DFT results

1. 4H-SiC in No. 186, complex formed by a H interstitial defect and vanadium on the Si site, 4H polytype, charge +1, C1 but nearly Cs symmetry, atom: the defect's H, with 1 C and 1 V as neighbours: r2SCAN meta-GGA ωE (stiffest axis, all other atoms clamped) 2978 cm^-1, Einstein wavenumber along the intermediate principal axis (all other atoms fixed) 803 cm^-1, lowest vibrational wavenumber from the single-atom partial Hessian (all other atoms frozen) 575 cm^-1
2. β-Si₃N₄ in No. 176, (Hf_Si–C_Si) defect complex, charge 0, C1 but nearly Cs symmetry, atom: the defect's C, with 3 N as neighbours: r2SCAN meta-GGA ωE (stiffest axis, all other atoms clamped) 1115 cm^-1, Einstein wavenumber along the intermediate principal axis (all other atoms fixed) 997 cm^-1, lowest vibrational wavenumber from the single-atom partial Hessian (all other atoms frozen) 626 cm^-1
3. diamond cubic Si in Fd-3m, interstitial Mg, charge +2, Td symmetry, atom: the defect's Mg, with 10 Si as neighbours: r2SCAN meta-GGA ωE (stiffest axis, all other atoms clamped) 313 cm^-1, Einstein wavenumber along the intermediate principal axis (all other atoms fixed) 312 cm^-1, lowest vibrational wavenumber from the single-atom partial Hessian (all other atoms frozen) 312 cm^-1, largest wavenumber from the one-atom partial Hessian (rest of the 64-site supercell frozen, one k-point) 316 cm^-1
4. α-Al₂O₃ in No. 167, (Hᵢ–Y_Al) defect complex, charge +1, C1 symmetry, atom: the defect's H, with 1 O as neighbours: r2SCAN meta-GGA ωE (stiffest axis, all other atoms clamped) 3163 cm^-1, Einstein wavenumber along the intermediate principal axis (all other atoms fixed) 1214 cm^-1, lowest vibrational wavenumber from the single-atom partial Hessian (all other atoms frozen) 779 cm^-1
5. alpha-quartz SiO2 in P3221, Ge on Si's site next to interstitial O, charge 0, C1 symmetry, atom: the defect's O, with 1 O and 1 Si as neighbours: r2SCAN meta-GGA ωE (stiffest axis, all other atoms clamped) 771 cm^-1, Einstein wavenumber along the intermediate principal axis (all other atoms fixed) 632 cm^-1, lowest vibrational wavenumber from the single-atom partial Hessian (all other atoms frozen) 270 cm^-1